Computed values

Ga3Pt2 (P-3m1) was studied in MS-B86bl, where its average DOS within approximately ±0.2 eV of the Fermi level equals 0.238 states/eV per atom.

Within MACE-MPA-0 (machine-learned potential), Ga4AlP4Sb (Imm2) (-3% biaxial strain in the (001) plane, other dimensions held) is found to have a frequency of the lowest Γ-point optical mode (negative values denote imaginary frequencies) of 62.37 1/cm.